First-principles data

When neutral antisite titanium on the zirconium sublattice in ZrTi3Fe4 intermetallic (P4/mmm) (32 atoms/cell) is calculated with r2SCAN+rVV10 (remark: doubtful), the density of states within about 0.4 eV of the Fermi level is 0.378 states/eV per atom.